At the DFT (r2SCAN) level, PdAg3Co12 (P-6m2, No. 187) (using the Co12Cu3Pd cell parameters) shows a magnetization M of 1.32 μB per atom.
At the BLYP level, MnRhAgSn (F-43m) shows a magnetization M of 1.01 μB per atom.